rev-vdW-DF2 predicts that Pb2ZnO3 (P4mm) has a calculated min. direct gap of 1.601 eV.